First-principles data

Q: What does DFT-r2SCAN give for an extra Rb atom in amorphous SiO2 (charge +1, mean over cells) (remark: a learned potential made the glass)?
A: The Bader charge of Rb (at the transition state of migration) is 0.91 e, the net spin moment (at the transition state of migration) is 0 μB, the distance from Rb to its nearest atom (at the transition state of migration) is 2.63 Å and the strain energy of the glass (at the transition state of migration) is 0.62 eV.